First-principles data

At the DFT-LDA level, neutral Sb on the In site (SbIn) in GaInAsSb [Pmm2, No. 25] (32-atom host supercell) (remark: doubtful) shows a total spin magnetic moment of the cell of 0.268 μ_B and a highest spin moment of any atom of 0.067 μ_B. According to mBJ, Al substituting for Mg in wurtzite MgTe [P63mc] (1 in 18) (remark: doubtful: the moment doesn't fit the electron count, so bands are partly filled on this k-mesh) has a total spin magnetic moment of the cell of 0.750 μ_B and a highest spin moment of any atom of 0.124 μ_B. According to HSE, C on the N site (CN) (site 3 of 4) in Ga$_{3}$InN$_{4}$ [P3m1, No. 156] (25% C doping) (remark: doubtful) has a total spin magnetic moment of the cell of 0.124 μ_B and a highest spin moment of any atom of 0.063 μ_B. At the GGA-PBEsol level, O on the N site (ON) (next to 3 Al and 1 In) in Al$_{3}$InSc$_{2}$N$_{6}$ [P31m, No. 157] (1 in every 18 substituted) (remark: doubtful: the moment doesn't fit the electron count, so bands are partly filled on this k-mesh) shows a total spin magnetic moment of the cell of 0.778 μ_B and a highest spin moment of any atom of 0.133 μ_B. According to DFT-LDA, a neutral N interstitial in Ge3N4 [P31c] (28-atom cell) has a total spin magnetic moment of the cell of 1 μ_B and a highest spin moment of any atom of 0.173 μ_B. According to GGA-PBE, a neutral Li interstitial (Li$_{\mathrm{i}}$) in cubic aluminium trifluoride (32-atom host supercell) (remark: doubtful) has a total spin magnetic moment of the cell of 0.000 μ_B and a highest spin moment of any atom of 0.000 μ_B. According to HSE, the neutral Cd vacancy (VCd) (site 4 of 6) in Cd$_{3}$SSe$_{2}$ [Cm, No. 8] (36-atom host supercell) (remark: doubtful) has a total spin magnetic moment of the cell of 2 μ_B. According to rSCAN, the neutral Si vacancy (VSi) (site 3 of 5) in Si$_{5}$GeN$_{8}$ [Pm, No. 6] (28-atom host supercell) has a total spin magnetic moment of the cell of 4 μ_B and a highest spin moment of any atom of 0.408 μ_B. At the DFT-LDA level, a neutral Cu interstitial (Cu$_{\mathrm{i}}$) in CdI2-type hafnium(IV) selenide (27-atom host supercell) (remark: doubtful) shows a total spin magnetic moment of the cell of 0.000 μ_B and a highest spin moment of any atom of 0.000 μ_B. According to PBE0, Bi replacing Te (BiTe) in Ga4TeSeS2 [P3m1] (1 out of 4) (remark: doubtful) has a total spin magnetic moment of the cell of 0.000 μ_B and a highest spin moment of any atom of 0.000 μ_B. According to GGA-PBE, the neutral W vacancy (VW) in a sheet of tungsten(IV) selenide (36-atom host supercell) (remark: doubtful: the moment doesn't fit the electron count, so bands are partly filled on this k-mesh) has a total spin magnetic moment of the cell of 1.5 μ_B and a highest spin moment of any atom of 0.082 μ_B. According to GGA-PBE, a neutral S vacancy (site 2 of 3) in HfTiS3Se [P3m1] (24-atom cell) (remark: doubtful) has a total spin magnetic moment of the cell of 0.183 μ_B and a highest spin moment of any atom of 0.061 μ_B.